First-principles data

antifluorite Mg2Ge [Fm-3m], temperature: 600, bands: hse06, carriers: electrons, doping: 19 / strained cells' levels (r2SCAN, without spin-orbit coupling) / electron deformation potential 2.7 eV
MgPo [P63/mmc, no. 194], temperature: 900, bands: hse06, carriers: electrons, doping: 19 / strained cells' levels (r2SCAN, without spin-orbit coupling) / electron deformation potential 1.3 eV
Ba2MgSb3Y [P63/mmc, no. 194], temperature: 600, bands: hse06, carriers: electrons, doping: 19 / strained cells' levels (r2SCAN, without spin-orbit coupling) / electron deformation potential 3.0 eV
Ag3P6SiSn4 [I-42m, no. 121], temperature: 900, bands: hse06, carriers: electrons, doping: 19 / strained cells' levels (r2SCAN, without spin-orbit coupling) / electron deformation potential 1.0 eV
BiGa3InKNa3Sb15 [Pm, no. 6] / strained cells' levels (r2SCAN, without spin-orbit coupling) / electron deformation potential 3.0 eV
orthorhombic RuTe2, temperature: 300, bands: hse06, carriers: electrons, doping: 19 / strained cells' levels (r2SCAN, without spin-orbit coupling) / electron deformation potential 3.3 eV
Na2AuAs [Cmcm], temperature: 600, bands: hse06, carriers: electrons, doping: 19 / strained cells' levels (r2SCAN, without spin-orbit coupling) / electron deformation potential 1.8 eV
GeIr4LaSb9Sn2 [P1, no. 1], temperature: 300, bands: hse06, carriers: electrons, doping: 19 / strained cells' levels (r2SCAN, without spin-orbit coupling) / electron deformation potential 2.0 eV
CdAsP [I212121], temperature: 600, bands: hse06, carriers: electrons, doping: 19 / strained cells' levels (r2SCAN, without spin-orbit coupling) / electron deformation potential 3.9 eV
GeSr2 [Fm-3m, no. 225], temperature: 600, bands: hse06, carriers: electrons, doping: 19 / strained cells' levels (r2SCAN, without spin-orbit coupling) / electron deformation potential 3.0 eV
Cl6Cs2CuSb [Fm-3m, no. 225], temperature: 300, bands: hse06, carriers: electrons, doping: 19 / strained cells' levels (r2SCAN, without spin-orbit coupling) / electron deformation potential 2.7 eV
MoO3 [R3], temperature: 900, bands: hse06, carriers: electrons, doping: 19 / strained cells' levels (r2SCAN, without spin-orbit coupling) / electron deformation potential 1.1 eV
S2Sc2Se [Immm, no. 71] / strained cells' levels (r2SCAN, without spin-orbit coupling) / electron deformation potential 3.2 eV
AlSb [P63mc, no. 186] / strained cells' levels (r2SCAN, without spin-orbit coupling) / electron deformation potential 3.1 eV
ordered In0.5Al0.5Sb [I-42d, no. 122], temperature: 300, bands: hse06, carriers: electrons, doping: 19 / strained cells' levels (r2SCAN, without spin-orbit coupling) / electron deformation potential 6.0 eV
AuCdCuSiTe4 [Pc, no. 7] / strained cells' levels (r2SCAN, without spin-orbit coupling) / electron deformation potential 6.7 eV
GeAsTe [Pnna], temperature: 900, bands: hse06, carriers: electrons, doping: 19 / strained cells' levels (r2SCAN, without spin-orbit coupling) / electron deformation potential 1.4 eV
K2InGaSn4 [P21] / strained cells' levels (r2SCAN, without spin-orbit coupling) / electron deformation potential 2.7 eV
ternary skutterudite Ge3Ir2Se3 [R-3] / strained cells' levels (r2SCAN, without spin-orbit coupling) / electron deformation potential 5.2 eV
As2Hg [P43212, no. 96], temperature: 600, bands: hse06, carriers: electrons, doping: 19 / strained cells' levels (r2SCAN, without spin-orbit coupling) / electron deformation potential 1.0 eV
scheelite-type O4RbTc, temperature: 900, bands: hse06, carriers: electrons, doping: 19 / strained cells' levels (r2SCAN, without spin-orbit coupling) / electron deformation potential 0.8 eV
zinc-blende BeTe, temperature: 900, bands: hse06, carriers: electrons, doping: 19 / strained cells' levels (r2SCAN, without spin-orbit coupling) / electron deformation potential 2.8 eV
CdSbAs [Pna21], temperature: 900, bands: hse06, carriers: electrons, doping: 19 / strained cells' levels (r2SCAN, without spin-orbit coupling) / electron deformation potential 1.0 eV
CsGa2NaSb8 [Pmn21, no. 31], temperature: 600, bands: hse06, carriers: electrons, doping: 19 / strained cells' levels (r2SCAN, without spin-orbit coupling) / electron deformation potential 3.6 eV
delafossite CuInO2 [R-3m] / strained cells' levels (r2SCAN, without spin-orbit coupling) / electron deformation potential 6.2 eV
ordered Hg0.5Zn0.5As2 [P41, no. 76], temperature: 600, bands: hse06, carriers: electrons, doping: 19 / strained cells' levels (r2SCAN, without spin-orbit coupling) / electron deformation potential 4.3 eV
AuBiK2 [Cmcm, no. 63], temperature: 600, bands: hse06, carriers: electrons, doping: 19 / strained cells' levels (r2SCAN, without spin-orbit coupling) / electron deformation potential 1.0 eV
AgInSiTe4 [I-4], temperature: 900, bands: hse06, carriers: electrons, doping: 19 / strained cells' levels (r2SCAN, without spin-orbit coupling) / electron deformation potential 1.1 eV
chalcopyrite MgSb2Sn, temperature: 900, bands: hse06, carriers: electrons, doping: 19 / strained cells' levels (r2SCAN, without spin-orbit coupling) / electron deformation potential 4.6 eV
As2CuYZn [P3m1, no. 156], temperature: 900, bands: hse06, carriers: electrons, doping: 19 / strained cells' levels (r2SCAN, without spin-orbit coupling) / electron deformation potential 1.5 eV
PdS2 [P21/c, no. 14], temperature: 600, bands: hse06, carriers: electrons, doping: 19 / strained cells' levels (r2SCAN, without spin-orbit coupling) / electron deformation potential 3.6 eV
Ag3NaNiO6Pd [R3c, no. 161], temperature: 600, bands: hse06, carriers: electrons, doping: 19 / strained cells' levels (r2SCAN, without spin-orbit coupling) / electron deformation potential 3.1 eV